| Formula | Space group | Case | Functional | CTE anisotropy Δα (max − min over a, b and c) between 300 K and 1600 K, from MD using a DFT-corrected force field [ppm/K] |
|---|---|---|---|---|
| BN | P63/mmc | temperature: 1600 | PET-MAD corrected by r2SCAN | 61.4 |